First-principles data

MgAg2SnTe4 (I-4, tetragonal), [100] axis strained uniaxially by -1.2%
functional: r2SCAN
strain energy per atom: 0.334 meV per atom
σ (uniaxial, tension positive): -0.261 GPa

zinc-blende BeSe (F-43m, cubic), +1.12% [001]/[110] shear strain
functional: GFN1-xTB (tight binding)
strain energy per atom: 0.580 meV per atom
shear stress: 0.983 GPa

YAlF6 (Fm-3m, cubic), (001) in-plane biaxial strain of +1.5%
functional: revTPSS
strain energy per atom: 4.178 meV per atom
avg. in-plane stress (+ = tension): 3.565 GPa

wurtzite CdS, uniaxially strained by +2% along [0001], zero transverse strain
functional: Stillinger-Weber (force field)
strain energy per atom: 3.731 meV per atom
σ (uniaxial, tension positive): 2.361 GPa